First-principles data

normal C-O bond close to the 4H-SiC(1-100)/SiO2 interface, 0.4 Å into the amorphous SiO2 from interface 1, total charge 0, reaction: C-O + HF → C-F + H-O by r2SCAN (remark: one path at one site in one model; may include a change elsewhere in the stack; not checked against measurements) -> initial-state energy relative to the isolated neutral site and gas-phase HF -0.22 eV, TS energy referenced to the separated reactants, neutral site and gas-phase HF 1.64 eV, energy change from the isolated neutral site and gaseous HF to the final state 0.90 eV